At the DFT-LDA level, orthorhombic Mg2 Pb1 Se1 Te3 Zn1 (Amm2, #38) shows a calculated band gap of 0.0 eV.